[DFT (r2SCAN)] NaCs2P3O9 (space group P2_13): shear modulus = 13 GPa, Young's modulus = 33 GPa